DFT results

## non-crystalline InGaZnO4, Ga atom (bonded to 4 O at 1.79 to 1.86 Å), no defects, quench #8
HSE06 on r2SCAN geometries results
remark: such values missed their lab check; a learned potential made the glass
quadrupole coupling C_Q of ⁷¹Ga: -12.7 MHz